* SnSrTi$_{2}$O$_{6}$ in Amm2: SevenNet-l3i5 (machine-learned potential) minimum optical phonon frequency ω$_{min}$ at the Γ point (imaginary modes negative) -43.29 cm⁻¹
* SrCa$_{2}$F$_{6}$ in P$\bar{3}$m1, -3.6% biaxial strain in (0001), no Poisson relaxation: PBEsol minimum optical phonon frequency ω$_{min}$ at the Γ point (imaginary modes negative) 100.1 cm⁻¹, ε$_{∞}$ (isotropic average) 2.369
* B20 CoSi in P213, +1.2% biaxial strain in the (001) plane: GFN1-xTB (tight binding) minimum optical phonon frequency ω$_{min}$ at the Γ point (imaginary modes negative) 159.9 cm⁻¹
* ordered Hg$_{0.5}$Zn$_{0.5}$S in P3m1, -2.4% (0001) biaxial strain: PBEsol minimum optical phonon frequency ω$_{min}$ at the Γ point (imaginary modes negative) 33.11 cm⁻¹
* ordered ZnTe$_{0.5}$S$_{0.5}$ in P$\bar{4}$m2: BLYP minimum optical phonon frequency ω$_{min}$ at the Γ point (imaginary modes negative) 61.39 cm⁻¹
* Ta$_{4}$CrC$_{5}$ in R$\bar{3}$m: PET-OMat-S (machine-learned potential) minimum optical phonon frequency ω$_{min}$ at the Γ point (imaginary modes negative) 75.08 cm⁻¹
* BiFe$_{2}$AlO$_{6}$ in R3: MACE-MPA-0 (machine-learned potential) minimum optical phonon frequency ω$_{min}$ at the Γ point (imaginary modes negative) 105.2 cm⁻¹
* MgAgP in Pnma: revPBE+D3 minimum optical phonon frequency ω$_{min}$ at the Γ point (imaginary modes negative) 17.67 cm⁻¹
* ferroelectric lithium tantalate in R3c: PET-MAD-S 1.6+D3(BJ) (machine-learned potential) minimum optical phonon frequency ω$_{min}$ at the Γ point (imaginary modes negative) 146.4 cm⁻¹
* Ge2Si in I-4m2, -1% biaxial strain in the (001) plane: LDA minimum optical phonon frequency ω$_{min}$ at the Γ point (imaginary modes negative) 78.89 cm⁻¹
* Sb4Ga4P5As3 in Cm: PET-OMat-S (machine-learned potential) minimum optical phonon frequency ω$_{min}$ at the Γ point (imaginary modes negative) 39.88 cm⁻¹
* NiMo$_{2}$ in P$\bar{3}$m1: PBEsol minimum optical phonon frequency ω$_{min}$ at the Γ point (imaginary modes negative) 60.13 cm⁻¹
* 3C-silicon carbide in F$\bar{4}$3m, -1.2% [001] uniaxial strain: PBEsol minimum optical phonon frequency ω$_{min}$ at the Γ point (imaginary modes negative) 789.2 cm⁻¹, ε$_{∞}$ (isotropic average) 7.058, orientationally averaged refractive index in the long-wavelength limit 2.657, birefringence (n$_{e}$ − n$_{o}$) -0.011 [experimental value: unstrained SiC (3C, F-43m): electronic permittivity 6.52; unstrained SiC (hexagonal (synthetic moissanite), P63mc): size of the birefringence 0.043 (single crystal, at 589 nm); unstrained SiC (β, F-43m): refractive index 2.647 (at 589 nm)]
* FeSi-type rhodium silicide: MACE-MPA-0 (machine-learned potential) minimum optical phonon frequency ω$_{min}$ at the Γ point (imaginary modes negative) 103.9 cm⁻¹
* V$_{4}$Co$_{7}$Ge$_{6}$ in Im$\bar{3}$m: MACE-MPA-0 (machine-learned potential) minimum optical phonon frequency ω$_{min}$ at the Γ point (imaginary modes negative) 35.37 cm⁻¹
* PbI$_{2}$ (lead iodide), freestanding sheet, biaxially strained in plane by -1%: PBE+D3(BJ) minimum optical phonon frequency ω$_{min}$ at the Γ point (imaginary modes negative) 64.35 cm⁻¹